Calculated properties

| Crystal | Space group | System | Theory | Remark | Mean of the two principal surface stresses (tension positive) [N/m] |
|---|---|---|---|---|---|
| fcc Sr | - | (111) facet, Sr-terminated, with Sr beneath | r²SCAN | - | 0.0 |
| Co$_4$Ga | I4/m, #87 | (110) facet, terminated by a half-occupied layer of Ga, with Co beneath | r²SCAN | - | 2.4 |
| K3DyAs2S8 | C2/c | (11-1) surface, ending in half a plane of K over half a plane of K, half a plane of K and S | r²SCAN+rVV10 | 4f levels left out | 0.1 |
| VO$_2$ | Pca2$_1$, #29 | (010) facet, O-terminated, with V, O and O beneath | r²SCAN+U | - | -1.8 |